Relaxed structures from a DFT study of the reaction Si2H6* → SiH3SiH2* + H* on Ni-terminated δ-Ni2Si(100) (axes b < a < c) precovered with 2.9 CH2CHCH2 per nm²

They can include metastable forms and reference structures, such as a clean host or a free molecule. Learned potentials proposed many of the starting structures, and made any amorphous part.

A slab (C9H15Ni48Si24), relaxed in rev-vdW-DF2 with the first 32 atoms held:
96
Lattice="10.2355 0 0 -0.551 10.2207 0 0 0 25" pbc="T T F"
Ni 0.311 1.679 6
Ni 7.85 4.234 6
Ni 5.154 6.789 6
Ni 2.457 9.344 6
Ni 4.737 0.949 6.646
Ni 2.041 3.504 6.646
Ni 9.58 6.059 6.646
Ni 6.883 8.614 6.646
Si 9.008 0.055 6.872
Si 6.311 2.61 6.872
Si 3.615 5.165 6.872
Si 0.918 7.72 6.872
Si 2.542 1.332 7.232
Si -0.155 3.887 7.232
Si 7.384 6.443 7.232
Si 4.687 8.998 7.232
Ni 8.507 2.226 7.459
Ni 5.81 4.782 7.459
Ni 3.114 7.337 7.459
Ni 0.417 9.892 7.459
Ni 6.777 0.401 8.104
Ni 4.081 2.956 8.104
Ni 1.384 5.511 8.104
Ni 8.923 8.067 8.104
Ni 0.762 2.154 8.508
Ni 8.3 4.709 8.508
Ni 5.604 7.264 8.508
Ni 2.907 9.819 8.508
Ni 9.268 0.329 9.154
Ni 6.571 2.884 9.154
Ni 3.874 5.439 9.154
Ni 1.178 7.994 9.154
Si 4.983 1.225 9.329
Si 2.297 3.78 9.341
Si 7.148 8.866 9.342
Si 9.829 6.33 9.364
Si 8.754 2.471 9.739
Si 6.04 5.027 9.792
Si 3.343 7.588 9.79
Si 0.662 10.144 9.764
Ni 0.084 4.142 9.921
Ni 4.942 9.266 9.906
Ni 2.777 1.594 9.96
Ni 7.605 6.664 9.995
Ni 1.792 5.963 10.532
Ni 9.333 8.467 10.489
Ni 7.234 0.865 10.609
Ni 4.48 3.441 10.595
Ni 7.925 4.2 11.018
Ni 5.203 6.877 11.02
Ni 2.545 9.414 11.04
Ni 0.3 1.735 11.053
Ni 4.71 0.96 11.57
Ni 2.034 3.461 11.578
Ni 9.545 6.04 11.616
Ni 6.856 8.623 11.592
Si 6.277 2.579 11.992
Si 8.983 0.035 12.061
Ni 0.405 9.825 12.087
Si -0.152 3.876 12.25
Ni 5.817 4.801 12.209
Si 3.548 5.115 12.196
Ni 3.11 7.329 12.228
Si 4.682 9.025 12.248
Si 0.883 7.632 12.327
Si 2.497 1.306 12.359
Si 7.401 6.492 12.393
Ni 8.484 2.217 12.522
Ni 8.942 8.127 12.839
Ni 1.372 5.471 12.89
Ni 6.76 0.41 13.007
Ni 4.149 2.98 12.982
H 6.097 4.753 13.996
C 6.798 5.651 14.091
C 2.36 1.261 14.324
C 8.503 1.999 14.537
H 7.734 5.217 14.479
H 1.455 1.826 14.594
H 2.293 0.229 14.697
C 3.621 1.949 14.726
H 5.197 7.015 14.724
C 7.209 1.411 14.829
H 9.37 1.367 14.768
H 4.47 1.293 14.933
H 8.624 3.031 14.89
C 6.943 0.041 15.001
H 6.397 2.122 15.013
C 3.735 3.311 14.99
C 6.167 6.606 15.035
H 2.84 3.934 15.073
H 7.212 9.548 15.118
H 5.441 9.949 15.439
H 4.63 3.706 15.478
C 6.704 6.977 16.204
H 7.668 6.586 16.54
H 6.197 7.683 16.864
